Calculations on B₇₈C₁₃H₉ glass (mass density 2.095 g cm⁻³) with r2SCAN+rVV10 (remark: a learned potential made the glass) yield a Young's modulus of elasticity of 258 GPa, an average CN of 5.39, a mean bond length ⟨d⟩ of 1.760 angstrom, a formation energy of 0.201 eV atom⁻¹ and a pressure of -4.2 GPa. With r2SCAN+rVV10, we obtain for C₈₅Si₁₅ glass (mass density 2.808 g cm⁻³) (remark: a learned potential made the glass) a Young's modulus of elasticity of 373 GPa, an average CN of 3.55, a mean bond length ⟨d⟩ of 1.644 angstrom, a formation energy of 0.578 eV atom⁻¹ and a pressure of 2.6 GPa.